First-principles data

## BuSH adsorbed on bare Ru(0001), coverage 0.99 per nm², intact
rev-vdW-DF2 results
remark: at best metastable, as a reacted form is lower in r2SCAN+rVV10
length of the shortest adsorbate-to-surface S-Ru bond: 2.32 Å

## H$_2$S on the bare RuAl(110) surface, coverage 1.00 per nm², intact
rev-vdW-DF2 results
remark: at best metastable, as a reacted form is lower in r2SCAN+rVV10
length of the shortest adsorbate-to-surface S-Ru bond: 2.33 Å